LAK gives GeSSe (P3m1, trigonal) (-1.5% strain along [0001], no Poisson relaxation) a calculated direct band gap of 1.329 eV.